DFT results

When AsI3 (R-3) is measured, the band gap is 2.08 eV (293 K, indirect, optical absorption). When AsI3 (P-31m) is calculated with HSE06+D3(BJ), the calculated band gap is 2.47 eV.

When Co1 Si3 Th1 (#107) is calculated with DFT (r2SCAN), the calculated band gap is 0.00 eV.

As measured, bulk VOCl (Pmmn) has a band gap of 2.1 eV. When a two-dimensional (2D) nanosheet of vanadium(III) oxide chloride (VOCl) (#59) (1 layer thick) is calculated with r²SCAN+rVV10, the calculated band gap is 0.17 eV.

When the (10-11) face of hexagonal-diamond germanium (#194) (hydrogen-terminated film, 17.1 Å thick) is calculated with DFT (LDA), the calculated band gap is 0.32 eV.

When CoNiGeSi (Pmc21) is calculated with vdW-DF2, the calculated band gap is 0.00 eV.

When O1 Rb1 (#71) is calculated with DFT (PBE), the calculated band gap is 1.74 eV.

When a sheet of InPN2 (P3m1) (4 layers) is calculated with PBE+D3(BJ), the calculated band gap is 0.00 eV.

In experiments on bulk GeBi2Te4 (R-3m), the band gap is 0.18 eV. When a sheet of GeBi2Te4 (R-3m) (1 layer) is calculated with rev-vdW-DF2, the calculated band gap is 1.01 eV.

When bulk InN (P63mc) is measured, the band gap is 0.7 eV (approximate). When the (110) face of rock-salt indium(III) nitride (#225) (thickness t = 6.6 Å) is calculated with DFT (PBEsol), the calculated band gap is 0.00 eV.

In the lab, bulk C (diamond, Fd-3m) shows a band gap of 5.5 eV (298 K). When the (111) face of diamond (carbon) (hydrogen-terminated film, 8.2 Å thick) is calculated with DFT (PBEsol), the calculated band gap is 2.85 eV.

In the lab, Ga0.25Al0.75As (alloy, F-43m) shows a band gap of 2.0 eV (300 K, indirect, Schottky barrier photoresponse). We ran DFT (r2SCAN) on ordered Ga₀.₂₅Al₀.₇₅As (#9) and found that its calculated band gap is 1.79 eV.

We ran DFT (PBEsol) on ordered YAl₀.₅In₀.₅N₂ (#25) and found that its calculated band gap is 1.30 eV.